Computed values

crystal  symmetry  system  theory  remark  ionisation energy [eV]
tetragonal ZnCd₄S₄Te(100)  I-4m2  slab thickness = 4.1 Å  DFT-r2SCAN  -  5.3
trigonal SrCsSbBr₆(11-20)  P312  slab thickness = 11.4 Å  DFT-HSE06  doubtful: the cells may differ in a second way, such as a distortion that only some of them made, so their differences needn't come from the stated change  7.1
monoclinic ordered GaP₀.₆As₀.₄(100)  C2  slab thickness = 8.7 Å  DFT-r2SCAN  -  5.0
monoclinic HgTl₂Br₄(001)  C2/m  slab thickness = 14.8 Å  DFT (LDA)  -  5.9
trigonal Cd₂KCsP₂(11-20)  P-3m1  slab thickness = 4.4 Å  DFT-HSE06  -  2.6
Bi2SO6  C2/c  (001) surface, 15.6 Å film  DFT-PBEsol  -  5.7
monoclinic Sc₃AsTe₃(010)  P2₁/m  slab thickness = 7.9 Å  DFT-HSE06  doubtful: this k-mesh is coarse for a metal  5.3
calcium iodide  -  two-dimensional (2D) nanosheet  HISS  -  7.8
B5P2AsSb2  Imm2  (010) surface, 6.8 Å film  DFT-r2SCAN  -  4.9
monoclinic InYI₆  C2  two-dimensional (2D) nanosheet, 1-layer slab  MS1  -  6.7
monoclinic InSb₃S₆  P2₁/m  two-dimensional (2D) nanosheet, 1-layer slab  MS0  -  5.8
monoclinic Ga₃In₃STe₅  Cm  two-dimensional (2D) nanosheet, 1-layer slab  r2SCAN+D4  doubtful  5.4